{"formula": "Ti2Sn", "sg": "P6_3/mmc, hexagonal", "xc": "DFT-LDA", "remark": "doubtful: it includes the strain energy of another functional's geometry", "heat of formation [eV per atom]": -0.42}
{"formula": "FeCoNi", "sg": "Imm2, orthorhombic", "xc": "GGA-PBEsol", "heat of formation [eV per atom]": 0.02}
{"formula": "LuYAg6", "sg": "R-3m, rhombohedral", "xc": "SevenNet-l3i5 (machine-learned potential)", "heat of formation [eV per atom]": -0.22}
{"formula": "ordered YSc0.5Ga0.5N2", "sg": "R3m, rhombohedral", "xc": "SCAN", "remark": "doubtful: it includes the strain energy of another functional's geometry", "heat of formation [eV per atom]": -1.52}
{"formula": "InScN2", "sg": "P3m1", "xc": "r²SCAN", "remark": "doubtful: it includes the strain energy of another functional's geometry", "heat of formation [eV per atom]": -0.99}
{"formula": "rock-salt germanium carbide", "xc": "r2SCAN+rVV10", "heat of formation [eV per atom]": 1.20}
{"formula": "MoReS4", "sg": "P-6m2, hexagonal", "xc": "DFT-LDA", "remark": "doubtful: it includes the strain energy of another functional's geometry", "heat of formation [eV per atom]": -0.77}
{"formula": "Mn2FeCo", "sg": "Pmmm, orthorhombic", "xc": "DFT-LDA", "heat of formation [eV per atom]": 0.14}
{"formula": "NbCoSi", "sg": "P-62m", "xc": "rSCAN", "remark": "doubtful: it includes the strain energy of another functional's geometry", "heat of formation [eV per atom]": -0.58}
{"formula": "VMo2N3", "sg": "P-6m2, hexagonal", "xc": "GGA-PBE", "heat of formation [eV per atom]": -0.82}
{"formula": "Sr2LaTaO6", "sg": "Pmm2", "xc": "r²SCAN", "remark": "doubtful: it includes the strain energy of another functional's geometry", "heat of formation [eV per atom]": -3.24}
{"formula": "Mg2SnO4 (magnesium orthostannate)", "sg": "Pbam, orthorhombic", "xc": "GGA-PBE", "heat of formation [eV per atom]": -2.25}